crystal, theory, remark, result
P-31c Ti3O(0001) on Fm-3m LaN(100), r²SCAN+rVV10 with HSE06 band edges, this method failed a lab check: a barrier's change between two metals on one substrate, electron barrier height -0.633 eV; hole barrier height 1.27 eV
Pt3Si (110)/hexagonal GaN (10-10), r²SCAN+rVV10 with HSE06 band edges, this method failed a lab check: a barrier's change between two metals on one substrate, electron barrier height 1.62 eV; hole barrier height 1.58 eV
Mn2Au (110)/InP (111)B, r²SCAN+rVV10 with HSE06 band edges, this method failed a lab check: a barrier's change between two metals on one substrate, electron barrier height 0.383 eV; hole barrier height 0.999 eV
Mn2Au (001)/P2O5 (100), r²SCAN+rVV10 with HSE06 band edges, this method failed a lab check: a barrier's change between two metals on one substrate, electron barrier height 1.05 eV; hole barrier height 6.55 eV
PtGe2 (110)/PtAs2 (110), r²SCAN+rVV10 with HSE06 band edges, this method failed a lab check: a barrier's change between two metals on one substrate, electron barrier height 0.292 eV
ZrSi on BAs(110), r²SCAN with HSE06 band edges, this method failed a lab check: a barrier's change between two contacts on one III–V crystal; this method failed a lab check: a barrier's change between two nitrides or other such compounds on Si or Ge, electron barrier height 1.50 eV; hole barrier height 0.260 eV
ZrTe3 (10-1)/AlP (110), r²SCAN+rVV10 with HSE06 band edges, this method failed a lab check: a barrier's change between two metals on one substrate, electron barrier height 1.02 eV; hole barrier height 1.25 eV
P-62m Pd2Si(11-21) on F-43m AlSb(110), r²SCAN+rVV10 with HSE06 band edges, this method failed a lab check: a barrier's change between two metals on one substrate, electron barrier height 0.989 eV; hole barrier height 0.565 eV
PtGe/AlP (001) stack, r²SCAN with HSE06 band edges, this method failed a lab check: a barrier's change between two contacts on one III–V crystal; this method failed a lab check: a barrier's change between two nitrides or other such compounds on Si or Ge, electron barrier height 0.896 eV; hole barrier height 1.36 eV
Ta2C (01-11)/cubic ZnS (110), r²SCAN+rVV10 with HSE06 band edges, this method failed a lab check: a barrier's change between two metals on one substrate, electron barrier height 0.953 eV; hole barrier height 2.45 eV
Al (111)/TiS2 (0001), r²SCAN+rVV10 with HSE06 band edges, this method failed a lab check: a barrier's change between two metals on one substrate, electron barrier height 0.253 eV; hole barrier height 0.361 eV
CuSe2 (010)/Zn2SiO4 (11-20), r²SCAN+rVV10 with HSE06 band edges, this method failed a lab check: a barrier's change between two metals on one substrate, electron barrier height 2.02 eV; hole barrier height 2.83 eV
"P63/mmc Cr2AlC(0001) on F-43m ZnS(110), fit 3", r²SCAN+rVV10 with HSE06 band edges, this method failed a lab check: a barrier's change between two metals on one substrate, electron barrier height 0.985 eV; hole barrier height 2.42 eV
Bi (01-12)/BeS (110), r²SCAN+rVV10 with HSE06 band edges, this method failed a lab check: a barrier's change between two metals on one substrate, electron barrier height 1.02 eV; hole barrier height 3.05 eV
Cu6Sn5 (100)/cubic CdS (110), r²SCAN+rVV10 with HSE06 band edges, this method failed a lab check: a barrier's change between two metals on one substrate, electron barrier height 0.131 eV; hole barrier height 1.98 eV
Mo/ZnS (110) stack, r²SCAN with HSE06 band edges, this method failed a lab check: a barrier's change between two contacts on one III–V crystal; this method failed a lab check: a barrier's change between two nitrides or other such compounds on Si or Ge, electron barrier height 1.44 eV; hole barrier height 1.92 eV
spinel-type MgAl2O4 (001)/V (110) interface, r²SCAN+rVV10 with HSE06 band edges, -, electron barrier height 2.18 eV
Fm-3m LaBi(100) on R3m Ga3PO7(11-20), r²SCAN+rVV10 with HSE06 band edges, this method failed a lab check: a barrier's change between two metals on one substrate, electron barrier height 1.20 eV; hole barrier height 4.27 eV
Pm-3m ScAl3(111) on Cmc21 Ge2ON2(100), r²SCAN+rVV10 with HSE06 band edges, this method failed a lab check: a barrier's change between two metals on one substrate, electron barrier height 1.21 eV; hole barrier height 3.25 eV
Pd2B (010)/Ba5Sb4 (100), r²SCAN+rVV10 with HSE06 band edges, this method failed a lab check: a barrier's change between two metals on one substrate, electron barrier height 0.213 eV; hole barrier height 0.501 eV
"V3Sb (110)/K2PtS2 (001), fit 3", r²SCAN+rVV10 with HSE06 band edges, this method failed a lab check: a barrier's change between two metals on one substrate, electron barrier height 0.353 eV; hole barrier height 2.05 eV
TaC (100)/SrBi2O4 (100), r²SCAN+rVV10 with HSE06 band edges, this method failed a lab check: a barrier's change between two metals on one substrate, electron barrier height 0.578 eV; hole barrier height 2.96 eV
hexagonal La (0001)/cubic CdS (110), r²SCAN+rVV10 with HSE06 band edges, this method failed a lab check: a barrier's change between two metals on one substrate, electron barrier height -0.0451 eV; hole barrier height 2.16 eV
WSi2/Ge (110) stack, r²SCAN with HSE06 band edges, -, electron barrier height 0.566 eV; hole barrier height 0.0868 eV